At the r2SCAN level, SrLaSn4 [P2/m] shows an average nearest-neighbor distance at the 6-coordinate La site of 3.321 Å.

At the r2SCAN level, CaLa2TiP4 [P2/m] shows an average nearest-neighbor distance at the 6-coordinate La site of 2.976 Å.